Task: estimate the HSE result for CdI2-type I2V.
Answer: calculated bandgap 3.7 eV

Task: estimate the HSE result for BaSeF6 [R-3m].
Answer: calculated bandgap 5.5 eV

Task: estimate the HSE result for Ca3GeO4Cl2 [Pnma].
Answer: calculated bandgap 5.9 eV

Q: What does GW (G₀W₀@r2SCAN) give for CrFO4S [C2/c]?
A: The calculated bandgap is 5.0 eV.

Q: What does r2SCAN+rVV10 give for AuBaLaTe3 [P21/m]?
A: The calculated bandgap is 0.7 eV.

Task: estimate the r²SCAN result for La2CF [R-3m].
Answer: calculated bandgap 0.0 eV

Task: estimate the HSE result for AuI6Rb [P-1].
Answer: calculated bandgap 1.3 eV

Q: What does HSE give for AcBrMoO4 [C2/m]?
A: The calculated bandgap is 3.4 eV.

Task: estimate the HSE result for AsPY2 [R-3m].
Answer: calculated bandgap 0.0 eV

Q: What does HSE give for Sc2SnS [R3m]?
A: The calculated bandgap is 0.0 eV.

Task: estimate the HSE result for Ag2HgS3SeSn [Cm].
Answer: calculated bandgap 0.8 eV

Q: What does r²SCAN give for HgLi4NiSn2 [P-4m2]?
A: The calculated bandgap is 0.0 eV.